r2SCAN predicts that Ti3ZnC2 (space group P63/mmc) has a permittivity at 633 nm (ε1) of 6.1 and a permittivity at 633 nm (ε2) of 11.

r2SCAN predicts that Zr3Ta (space group Pmmn, orthorhombic) has an electrons per atom (filled shells, Zr 4d) of 3.1, a band centre from the Fermi level (filled shells, Zr 4d) of -1.48 eV, an electrons per atom (filled shells, Ta 5d) of 4.0 and a band centre from the Fermi level (filled shells, Ta 5d) of -1.34 eV.

r2SCAN gives RhPtAgIn (space group F-43m, cubic) a volume of 16 Å³ per atom.

r2SCAN predicts that Na2BeGeO4 (space group P21/c) has an elastic constant (C46) of -8.3 GPa.

r2SCAN predicts that Ag2NiCr2Se6 (space group C2/m, monoclinic) has a field gradient Vzz (Ag) of -3.48 ×10²¹ V/m², a field gradient's asymmetry (Ag) of 0.19, a field gradient Vzz (Ni) of 1.04 ×10²¹ V/m², a field gradient's asymmetry (Ni) of 0.20, a quadrupole coupling size (Ni) of 4.07 MHz and a highest NQR line (Ni) of 2.05 MHz.

r2SCAN+U predicts that CrHfSnO6 (space group P-31c) has a mean Bader charge (Cr) of 2.08 e, a mean Bader charge (Hf) of 2.71 e, a mean Bader charge (Sn) of 2.62 e and a mean Bader charge (O) of -1.23 e.

r2SCAN gives WNi8Ir2 (space group P-1) an electrons per atom (filled shells, W 5d) of 5.0, a band centre from the Fermi level (filled shells, W 5d) of -3.69 eV, an electrons per atom (filled shells, Ni 3d) of 8.8, a band centre from the Fermi level (filled shells, Ni 3d) of -2.15 eV, an electrons per atom (filled shells, Ir 5d) of 8.0 and a band centre from the Fermi level (filled shells, Ir 5d) of -3.89 eV.

r2SCAN gives La7Ir2Sn2 (space group Imm2) a formation energy of -0.7 eV per atom.

r2SCAN+rVV10 predicts that ordered Rb0.5Li0.5IBr3 (space group P1, triclinic) has a volume of 35 Å³ per atom.

r2SCAN predicts that Ba8Pt3Si43 (space group R32, rhombohedral) has a bulk modulus of 85 GPa.

r2SCAN+rVV10 shifted to the HSE06 gap gives TeSe2 (space group P1, triclinic) a calculated onset above band gap of 0.29 eV, an onset of direct absorption at 10 per μm of 2.00 eV, a direct absorption at 589 nm of 22 per μm and an efficiency of an ideal solar cell 0.5 μm thick by direct absorption of 21.9 %.

r2SCAN gives Y2Ta2C3 (space group C2/m, monoclinic) an electrons per atom (filled shells, Y 4d) of 2.0, an electrons per atom (filled shells, Ta 5d) of 3.7, an electrons per atom (filled shells, C 2p) of 3.3 and a band centre from the Fermi level (filled shells, C 2p) of -3.15 eV.